Simulation summary

Calculations on In4Al2P5As [P3m1] with HSE06 hybrid DFT yield an average volume per atom of 24 Å^3/atom. Calculations on GaSe [F-43m] with PBEsol+D3(BJ) yield a D(E) averaged from about 0.2 eV below to about 0.2 eV above EF of 0.841 states/eV per atom, a Fermi-surface average of vF of 4.055 10⁵ m/s and a total-energy difference E − E_I4/mmm of 333.9 meV/atom. Calculations on Cd2ZnS2Se [P3m1] (at 6 GPa) with DFT-LDA yield an average volume per atom of 22 Å^3/atom. With HISS, we obtain for Fe8P2Sb5As [Cm] a magnetization M of 1.0 μB/atom. With MVS, we obtain for chalcopyrite MgSiP2 [I-42d] an electron effective mass m* of 0.34 mₑ. With r²SCAN+rVV10, we obtain for SiTe [Cmc21] (ε_[001] = +1.5%, uniaxial) a computed smallest direct gap of 0.681 eV. Calculations on RhCo3C [Pm-3m] (fixed RhCo3N cell) with GGA-PBEsol yield a single-crystal elastic constant C44 of 71.60 GPa, a largest atomic spin magnetic moment of 1.262 Bohr magnetons, a polycrystalline Poisson's ratio ν (Hill average) of 0.312, a polycrystalline longitudinal sound velocity of 5.905 km/s, a polycrystalline shear wave velocity of 3.088 km/s and a Debye temperature from elastic constants of 471.6 K. Calculations on Mg3Cd2Zn3O8 [Cm] (at 12 GPa) with GLLB-SC yield an electron effective mass m* of 0.37 mₑ. With HSE06 hybrid DFT, we obtain for In3GaAs2Sb2 [Pmm2] (-1.5% biaxial strain parallel to (001)) a computed smallest direct gap of 0.185 eV. Calculations on VRuCoCd [P4mm] with r2SCAN meta-GGA yield a computed band gap of 0.0 eV. Calculations on RbCdCl2Br [P4/mmm] with GGA-PBEsol yield a single-crystal elastic constant C13 of 18.34 GPa, a single-crystal elastic constant C33 of 59.35 GPa, a single-crystal elastic constant C44 of 9.62 GPa, a polycrystalline Poisson's ratio ν (Hill average) of 0.316, a polycrystalline longitudinal sound velocity of 3.625 km/s and a polycrystalline shear wave velocity of 1.879 km/s. Calculations on Zr2Te [Cmcm] (+1.5% biaxial strain parallel to (010)) with r²SCAN+SOC yield a D(E) averaged from about 0.2 eV below to about 0.2 eV above EF of 0.603 states/eV per atom. With r2SCAN meta-GGA, we obtain for Sc6In2N [Fm-3m] (+1.5% biaxial strain parallel to (111)) an average volume per atom of 21 Å^3/atom. Calculations on Sc5Co4Si [P4/mmm] with vdW-DF-cx yield a D(E) averaged from about 0.2 eV below to about 0.2 eV above EF of 0.477 states/eV per atom and a largest atomic spin magnetic moment of 0.540 Bohr magnetons. With HSE06 hybrid DFT, we obtain for RbAgSiBr6 [P312] an E_form of -0.9 eV/atom. With r2SCAN meta-GGA, we obtain for Cd5Al2 [I4/mmm] (at 2.5 GPa) an average volume per atom of 20 Å^3/atom.